- Cu3Se2 (Imma), element: Cu, temperature: 600, vacancies: 0: PET-OMat corrected by r2SCAN, by classical dynamics (remark: from a line fitted to a curved Arrhenius plot, from simulated cells that differ widely) Ea for Cu diffusion (perfect lattice, DFT-corrected MLIP-MD) 0.41 eV
- Cu7Se4 (P-3m1): PET-MAD corrected by r2SCAN, by classical dynamics (remark: from a line fitted to a curved Arrhenius plot) Ea for Cu diffusion (perfect lattice, DFT-corrected MLIP-MD) 0.33 eV
- YCu3S3 (R-3), element: Cu, temperature: 600, vacancies: 0: PET-MAD corrected by r2SCAN, by classical dynamics (remark: from a line fitted to a curved Arrhenius plot, from simulated cells that differ widely) Ea for Cu diffusion (perfect lattice, DFT-corrected MLIP-MD) 0.86 eV
- Cu7Zr16N16Se12 (Pm): PET-MAD corrected by r2SCAN, by classical dynamics Ea for Cu diffusion (perfect lattice, DFT-corrected MLIP-MD) 0.17 eV, logarithm of the copper tracer diffusion coefficient D* (or its upper limit) in the pristine crystal at 600 K -5.22 log₁₀ of cm²/s